Within CCSD(T)//ωB97X-D3(BJ), the formation of the Co(CO)2⁺/Cl⁻ ion pair in electron collisions with free CoCl(CO)2 molecules (remark: not checked against measurements) is found to have a thermochemical threshold energy at 0 K of 7.29 eV. the gas-phase dissociative ionization e⁻ + n-Si4H10 → SiH3SiHSiH2SiH3⁺ + H + 2 e⁻ (parent molecule: tetrasilane) was studied in B2GP-PLYP-D3(BJ)//ωB97X-D3(BJ) (remark: not checked against measurements), where its thermochemical threshold energy at 0 K equals 10.22 eV.